Within DFT-r2SCAN, scheelite-type BaWO4 (I41/a) (at 4.5 GPa) is found to have a static εr of 8.5. Experiment gives BaWO4 (I41/a) at ambient pressure a static permittivity of 8 (ceramic, microwave frequency).